First-principles data

r2SCAN+rVV10 predicts that an F atom (in F4S, which has no bond to the surface; bonded to S; one of 2 alike) of reacted SF6 (split into F4S (with no bond to the surface) and 2 × F (on Ti)) on fully oxygen-covered TiN(111), with the O adatoms extending the N sublattice and a third of them carrying H (adsorbed at a surface density of 1.08 × 10¹⁴ per cm²) (remark: an idealized termination; other products may be lower) has a bond length F-S of 1.56 Å and a height above the adsorbate-free surface's top heavy atom of 4.0 Å.